DFT results

crystal	symmetry	system	experiment	theory	remark	result
ZrF4	Fdd2	-	-	DFT-PBEsol	-	ε(0) 9
LiZrNO	Pmmn	-	-	DFT-r2SCAN	-	average electron effective mass 0.71 m_0
WRu2Zn	P4/mmm	-	-	DFT-HSE06	-	frequency of the lowest Γ-point optical mode (negative values denote imaginary frequencies) 109.3 cm^-1
Fr2AsP2	Fmmm, orthorhombic	-	-	DFT-HSE06	-	ΔE_f -0.4 eV/atom
BaCdSn2Te4	P2/m, monoclinic	on the lattice of BaSrSn2Te4	-	DFT-r2SCAN	-	mean nearest-neighbour (NN) spacing 3.266 Å; average Cd-site bond length (6 nearest neighbors) 3.276 Å
indium bismuthide (InBi)	P4/nmm, tetragonal	-	-	BEEF-vdW	-	theoretical band gap E_g 0.0 eV
CaGa2SiN4	I-42m, tetragonal	-	-	DFT-PBEsol	-	frequency of the lowest Γ-point optical mode (negative values denote imaginary frequencies) 191.4 cm^-1; orientationally averaged electronic relative permittivity ε_r,∞ 5.815; mean phonon thermal conductivity κ_ph at a temperature of 300 K 21.21 W m⁻¹ K⁻¹; phonon thermal conductivity perpendicular to the c-axis at 300 K 22.57 W m⁻¹ K⁻¹; lattice thermal conductivity κ_L along c at 300 K 18.49 W m⁻¹ K⁻¹; average lattice thermal conductivity of the isotopically pure crystal at 300 K 21.57 W m⁻¹ K⁻¹
CoNi3Ag2	P2/m, monoclinic	-	-	DFT-HSE06	doubtful: the cell isn't fully relaxed	net magnetization 0.8 μ_B/atom
WCoPt	Imm2, orthorhombic	-1% uniaxial strain along [010]	-	DFT-HSE06	-	density of states N(E) averaged over approximately E_F ± 0.2 eV 0.458 states/eV per atom; average band velocity magnitude at E_F 6.446 10⁵ m/s; total energy per atom referenced to zero strain 1.016 meV/atom; tension-positive uniaxial stress -2.201 GPa
niobium monoxide (NbO)	Pm-3m, cubic	at 10 GPa	NbO (NaCl type, Pm-3m) at ambient pressure: band gap 0 eV (a metal, no gap)	PBEsol+DMFT	-	theoretical band gap E_g 0.0 eV
KNaLi2Be4P4	C2/m, monoclinic	-	-	mBEEF	doubtful: it includes the strain energy of another functional's geometry	ΔE_f -0.6 eV/atom
ZrTa3Al2C2	P3m1	-	-	optB88-vdW	-	ΔE_f -0.6 eV/atom
cubic vanadium carbide	-	+2.25% shear strain between [110] and [001]	-	PET-OMat-S (machine-learned potential)	-	frequency of the lowest Γ-point optical mode (negative values denote imaginary frequencies) 557.6 cm^-1
Ag3Hg2In3Te8	P-4, tetragonal	-	-	SCAN+rVV10	doubtful: it includes the strain energy of another functional's geometry	ΔE_f -0.2 eV/atom
In4AlN5	R3m	-4.5% uniaxial strain along [1-100]	-	DFT-HSE06	-	mean atomic volume 14 Å³ per atom
Zr2Ti2PbGa	I4mm, tetragonal	-	-	DFT-PBEsol	-	frequency of the lowest Γ-point optical mode (negative values denote imaginary frequencies) 81.79 cm^-1
MgAu4Sn	F-43m, cubic	-	-	DFT-PBEsol	-	B_0 117 GPa
TiY3N4	Pm, monoclinic	-	-	PET-OMAD-S (machine-learned potential)	-	B_0 138 GPa
CuGeAsTe	R3m, rhombohedral	-	-	DFT-PBEsol	-	mean atomic volume 24 Å³ per atom
HfZrSe3Te	P3m1, trigonal	-2.25% uniaxial strain along [1-100], other dimensions held	-	r²SCAN+D3(BJ)	without LO-TO splitting	top zone-centre optical mode 259 cm^-1
Al3P2As	P3m1, trigonal	-	-	DFT-PBEsol	-	directionally averaged hole effective mass (harmonic mean) 0.310 m_0; G_VRH 43.94 GPa; modulus of elasticity (Hill average) 111.8 GPa; elastic stiffness constant C11 149.0 GPa; elastic stiffness constant C12 52.61 GPa
TiWGe	I4mm	-	-	MS0	-	ΔE_f -0.3 eV/atom
K2BaMgP2	P-4m2, tetragonal	-	-	DFT-HSE06	-	theoretical density 2.568 g/cm³; mean nearest-neighbour (NN) spacing 3.063 Å; cell parameter a 5.029 Å; c 7.716 Å; average Ba-site bond length (4 nearest neighbors) 2.971 Å
α-PtO2	P-3m1	-	-	r²SCAN+rVV10	-	mean atomic volume 11 Å³ per atom